{"compound": "amorphous mixed oxide of indium, gallium and zinc in the atomic proportions 1:3:6", "system": "nearest metal to an H on metal at an O vacancy holding two H (charge +2)", "method": "HSE06 on r²SCAN geometries", "remark": "such values missed their lab check; a learned potential made the glass; some sites aren't minima in HSE06; some sites include a lasting rearrangement of the glass", "size of the quadrupole coupling C_Q of ⁷¹Ga (mean over 4 sites where that is Ga) [MHz]": 20.1, "size of the quadrupole coupling C_Q of ⁷¹Ga (lowest of 4 sites where that is Ga) [MHz]": 11.4, "size of the quadrupole coupling C_Q of ⁷¹Ga (highest of 4 sites where that is Ga) [MHz]": 27.7, "scatter (1σ) of the size of the quadrupole coupling C_Q of ⁷¹Ga (over 4 sites where that is Ga) [MHz]": 6.7}
{"compound": "melt-quenched amorphous InGaZnO4 (quench rate 3 K/ps)", "system": "metal with a share of the trapped electrons at interstitial H (charge -1; with two electrons trapped on metals)", "method": "LAK on r²SCAN geometries", "remark": "such values missed their lab check; a learned potential made the glass; some sites may ionize in a larger cell; most sites include a lasting rearrangement of the glass; most sites are probably less stable than at charge +1", "size of the quadrupole coupling C_Q of ⁷¹Ga (highest of 10 sites where that is Ga) [MHz]": 29.9, "scatter (1σ) of the size of the quadrupole coupling C_Q of ⁷¹Ga (over 10 sites where that is Ga) [MHz]": 6.7}
{"compound": "Ga2O3 in the amorphous phase", "system": "nearest metal to an H on metal at interstitial H (charge -1)", "method": "DFT (r2SCAN)", "remark": "such values missed their lab check; a learned potential made the glass; some sites aren't minima in HSE06; some sites include a lasting rearrangement of the glass; most sites probably have a lower form", "size of the quadrupole coupling C_Q of ⁷¹Ga (mean over 16 sites where that is Ga) [MHz]": 25.2, "size of the quadrupole coupling C_Q of ⁷¹Ga (lowest of 16 sites where that is Ga) [MHz]": 6.5, "size of the quadrupole coupling C_Q of ⁷¹Ga (highest of 16 sites where that is Ga) [MHz]": 45.6, "scatter (1σ) of the size of the quadrupole coupling C_Q of ⁷¹Ga (over 16 sites where that is Ga) [MHz]": 8.9, "size of the quadrupole coupling C_Q of ⁷¹Ga (mean over the 9 sites where it's bonded to 3 O and 1 H) [MHz]": 25.0, "size of the quadrupole coupling C_Q of ⁷¹Ga (mean over the 6 sites where it's bonded to 4 O and 1 H) [MHz]": 28.5}
{"compound": "gallium zinc oxide (amorphous, 5 Ga per 1 Zn)", "system": "nearest metal to an H on metal at an O vacancy holding one H (charge +1)", "method": "LAK on r²SCAN geometries", "remark": "such values missed their lab check; a learned potential made the glass; some sites include a lasting rearrangement of the glass", "size of the quadrupole coupling C_Q of ⁷¹Ga (mean over 6 sites where that is Ga) [MHz]": 20.6, "size of the quadrupole coupling C_Q of ⁷¹Ga (lowest of 6 sites where that is Ga) [MHz]": 12.8, "size of the quadrupole coupling C_Q of ⁷¹Ga (highest of 6 sites where that is Ga) [MHz]": 27.5, "scatter (1σ) of the size of the quadrupole coupling C_Q of ⁷¹Ga (over 6 sites where that is Ga) [MHz]": 5.6}
{"compound": "gallium zinc oxide (amorphous, 2 Ga per 1 Zn)", "system": "nearest metal to an H on metal at an O vacancy holding two H (charge 0)", "method": "DFT (r2SCAN)", "remark": "such values missed their lab check; a learned potential made the glass", "size of the quadrupole coupling C_Q of ⁷¹Ga (mean over 4 sites where that is Ga) [MHz]": 20.4, "size of the quadrupole coupling C_Q of ⁷¹Ga (lowest of 4 sites where that is Ga) [MHz]": 14.9, "size of the quadrupole coupling C_Q of ⁷¹Ga (highest of 4 sites where that is Ga) [MHz]": 26.3, "scatter (1σ) of the size of the quadrupole coupling C_Q of ⁷¹Ga (over 4 sites where that is Ga) [MHz]": 4.9}
{"compound": "amorphous mixed oxide of indium, gallium and zinc in the atomic proportions 1:3:2", "system": "metal atom (of those within 4 Å) whose 1s level changes most at an O vacancy (charge +2)", "method": "HSE06 on r²SCAN geometries", "remark": "such values missed their lab check; a learned potential made the glass; some sites include a lasting rearrangement of the glass", "size of the quadrupole coupling C_Q of ⁷¹Ga (mean over 7 sites where that is Ga) [MHz]": 37.4, "size of the quadrupole coupling C_Q of ⁷¹Ga (lowest of 7 sites where that is Ga) [MHz]": 19.4, "size of the quadrupole coupling C_Q of ⁷¹Ga (highest of 7 sites where that is Ga) [MHz]": 65.6, "scatter (1σ) of the size of the quadrupole coupling C_Q of ⁷¹Ga (over 7 sites where that is Ga) [MHz]": 17.5}
{"compound": "amorphous In-Ga oxide (In:Ga = 1:1)", "system": "metal with a share of the trapped electrons at an O vacancy (charge 0)", "method": "DFT (r2SCAN)", "remark": "such values missed their lab check; a learned potential made the glass; some sites may ionize in a larger cell; some sites aren't minima in HSE06; some sites include a lasting rearrangement of the glass", "size of the quadrupole coupling C_Q of ⁷¹Ga (mean over 14 sites where that is Ga) [MHz]": 20.1, "size of the quadrupole coupling C_Q of ⁷¹Ga (lowest of 14 sites where that is Ga) [MHz]": 12.7, "size of the quadrupole coupling C_Q of ⁷¹Ga (highest of 14 sites where that is Ga) [MHz]": 38.7, "scatter (1σ) of the size of the quadrupole coupling C_Q of ⁷¹Ga (over 14 sites where that is Ga) [MHz]": 6.5, "size of the quadrupole coupling C_Q of ⁷¹Ga (mean over the 11 sites where it's bonded to 3 O) [MHz]": 21.2, "size of the quadrupole coupling C_Q of ⁷¹Ga (mean over the 3 sites where it's bonded to 4 O) [MHz]": 16.1}
{"compound": "amorphous mixed oxide of indium, gallium and zinc in the atomic proportions 1:1:2", "system": "nearest metal to an H on metal at an O vacancy holding one H (charge +1)", "method": "DFT (r2SCAN)", "remark": "such values missed their lab check; a learned potential made the glass; some sites include a lasting rearrangement of the glass", "size of the quadrupole coupling C_Q of ⁷¹Ga (highest of 5 sites where that is Ga) [MHz]": 18.2, "scatter (1σ) of the size of the quadrupole coupling C_Q of ⁷¹Ga (over 5 sites where that is Ga) [MHz]": 2.3}
{"compound": "amorphous mixed oxide of indium, gallium and zinc in the atomic proportions 4:2:3", "system": "metal with a share of the trapped electrons at an O vacancy (charge 0)", "method": "DFT (r2SCAN)", "remark": "such values missed their lab check; a learned potential made the glass; some sites may ionize in a larger cell", "size of the quadrupole coupling C_Q of ⁷¹Ga (mean over 9 sites where that is Ga) [MHz]": 16.0, "size of the quadrupole coupling C_Q of ⁷¹Ga (lowest of 9 sites where that is Ga) [MHz]": 10.0, "size of the quadrupole coupling C_Q of ⁷¹Ga (highest of 9 sites where that is Ga) [MHz]": 25.4, "scatter (1σ) of the size of the quadrupole coupling C_Q of ⁷¹Ga (over 9 sites where that is Ga) [MHz]": 5.3}
{"compound": "amorphous In-Ga-Zn oxide (In:Ga:Zn = 1:1:4)", "system": "nearest metal to an H on metal at an O vacancy holding one H (charge -1; with two electrons trapped on metals)", "method": "LAK on r²SCAN geometries", "remark": "such values missed their lab check; a learned potential made the glass; most sites may ionize in a larger cell; some sites include a lasting rearrangement of the glass; most sites are probably less stable than at charge +1", "size of the quadrupole coupling C_Q of ⁷¹Ga (highest of 4 sites where that is Ga) [MHz]": 24.1, "scatter (1σ) of the size of the quadrupole coupling C_Q of ⁷¹Ga (over 4 sites where that is Ga) [MHz]": 5.6}
{"compound": "amorphous mixed oxide of indium, gallium and zinc in the atomic proportions 2:1:1", "system": "metal atom (of those within 4 Å) whose 1s level changes most at interstitial H (charge +1)", "method": "LAK on r²SCAN geometries", "remark": "such values missed their lab check; a learned potential made the glass", "size of the quadrupole coupling C_Q of ⁷¹Ga (mean over 4 sites where that is Ga) [MHz]": 21.1, "size of the quadrupole coupling C_Q of ⁷¹Ga (lowest of 4 sites where that is Ga) [MHz]": 16.2, "size of the quadrupole coupling C_Q of ⁷¹Ga (highest of 4 sites where that is Ga) [MHz]": 25.6, "scatter (1σ) of the size of the quadrupole coupling C_Q of ⁷¹Ga (over 4 sites where that is Ga) [MHz]": 3.9}
{"compound": "indium gallium oxide (amorphous, 1 In per 5 Ga)", "system": "nearest metal to an H on metal at an O vacancy holding one H (charge +1)", "method": "LAK on r²SCAN geometries", "remark": "such values missed their lab check; a learned potential made the glass; some sites include a lasting rearrangement of the glass", "size of the quadrupole coupling C_Q of ⁷¹Ga (mean over 6 sites where that is Ga) [MHz]": 20.1, "size of the quadrupole coupling C_Q of ⁷¹Ga (lowest of 6 sites where that is Ga) [MHz]": 9.5, "size of the quadrupole coupling C_Q of ⁷¹Ga (highest of 6 sites where that is Ga) [MHz]": 36.3, "scatter (1σ) of the size of the quadrupole coupling C_Q of ⁷¹Ga (over 6 sites where that is Ga) [MHz]": 9.0, "size of the quadrupole coupling C_Q of ⁷¹Ga (mean over the 3 sites where it's bonded to 3 O and 1 H) [MHz]": 25.8, "size of the quadrupole coupling C_Q of ⁷¹Ga (mean over the 3 sites where it's bonded to 4 O and 1 H) [MHz]": 14.4}